DFT results

r2SCAN+rVV10 run on Pmc21 ScAlN2(110) [wurtzite (10-10)] on F-43m ZnTe(110) finished: work of separation = 0.94 J m-2, shortest distance across the interface = 1.95 angstrom, interface dipole potential = -1.83 eV
r2SCAN run on film of VNi3 on GaN(0001) finished: specific interfacial energy = 1.58 J m-2